DFT results

[DFT (PBEsol)] Hf2TiC3 [I4/mmm], neutral H interstitial, 30-atom cell, from the pure elements: formation energy = 0.53 eV
[WC] A15 Nb3Al [Pm-3n]: density of states within about 0.4 eV of the Fermi level = 1.313 states/eV per atom
[SevenNet-l3i5 (machine-learned potential)] LiAgH2F4 [P2/m]: energy of mixing from AgHF2 and LiHF2 in the R-3m structure = 16.84 meV/atom
[PET-OMat-S (machine-learned potential)] NiIn2 [I4/mcm], (100) surface, 9.5 Å film: surface energy = 0.75 J/m2
[WC] ordered Si0.5Sn0.5 [P3m1]: density of states within about 0.4 eV of the Fermi level = 0.169 states/eV per atom
[DFT (PBE)] HfS3 [P21/m] (remark: doubtful: it includes the strain energy of another functional's geometry): formation energy = -1.25 eV/atom
[DFT (r2SCAN)] Mn3Sn, (0001) slab, roughly 8 angstroms thick: density of states within about 0.2 eV of the Fermi level = 0.916 states/eV per atom, spin polarisation near the Fermi level = -38.52 %, largest spin moment on one atom = 3.515 μB
[DFT (LDA)] Cd2SSe [P4/mmm], (110) surface, 5.5 Å film: ionization energy = 5.41 eV
[MACE-MPA-0 (machine-learned potential)] InGa2SbAs2 [P3m1], neutral Ga interstitial, 24-atom cell, from the pure elements: formation energy = 1.47 eV
[DFT (PBEsol)] PtHg4 [Im-3m]: lattice constant a = 6.245 Å; vs observed: a = 6.181 Å (PtHg4 type, body-centered cubic)
[MACE-MPA-0 (machine-learned potential)] CrZrN2 [P4/mmm], (110) surface, 4.4 Å film: surface energy = 1.10 J/m2
[DFT (PBE)] MgZn5O6 [R3]: lattice constant a = 5.694 Å, lattice constant c = 15.86 Å